First-principles data

Calculations on Bi on Ga's site in wurtzite GaN in P63mc (charge +2, no free-carrier scattering, 1e20 defects/cm³, averaged over directions) with PBEsol (partly with r²SCAN force constants) + T-matrix and Boltzmann transport (remark: the same calculation in r2SCAN missed its lab check on dopants that give free carriers; the defect's scattering is probably a little low; from a small supercell, whose images affect the defect strongly) yield a lattice contribution to the thermal conductivity at 200 K of 118 W/m·K, a lattice contribution to the thermal conductivity at 400 K of 71.0 W/m·K and a lattice contribution to the thermal conductivity at 600 K of 52.9 W/m·K. Calculations on an As atom occupying a Hf lattice site (AsHf) in monoclinic HfO2 (charge state +1, free-carrier scattering neglected, defect concentration 1 × 10²⁰ cm⁻³, directionally averaged) with PBEsol (partly with r²SCAN force constants) + T-matrix and Boltzmann transport (remark: the same calculation in r2SCAN missed its lab check on dopants that give free carriers; the defect's scattering is probably a little low; the host's anharmonic force constants fit less well than usual) yield a lattice contribution to the thermal conductivity at 200 K of 16.9 W/m·K, a lattice contribution to the thermal conductivity at 400 K of 8.49 W/m·K and a lattice contribution to the thermal conductivity at 600 K of 5.88 W/m·K.